First-principles data

With PET-OMat-S (machine-learned potential), we obtain for Ca$_4$N$_2$HI (space group R$\bar{3}$m) a c$_{44}$ of 21.56 GPa, a ν$_H$ of 0.237, a longitudinal wave velocity of the polycrystalline aggregate of 5.250 km/s, an aggregate shear-wave velocity V$_S$ of 3.081 km/s and an elastic-constant Debye temperature T$_D$ of 377.0 K.
Calculations on Nb$_5$Cr (space group Cmmm) with r2SCAN yield a lattice parameter a of 4.709 Å, a b-axis length of 13.34 Å, a c-axis lattice parameter of 3.239 Å, a calculated density of 8.428 g/cc and a mean distance to the closest neighbouring atom of 2.686 Å.
Calculations on Mg$_3$HgZn$_4$S$_8$ (space group P3m1) with HSE06 yield a calculated smallest valence-to-conduction band gap at the same k-point of 2.202 eV and a harmonic average of the effective mass of holes over crystal directions of 0.615 m_0.
Calculations on indium sulfide (space group Pbcn) with evGW0@r2SCAN yield a calculated band-gap energy of 1.35 eV. In experiments on In2S3 (I41/amd), the band gap is 2.1 eV.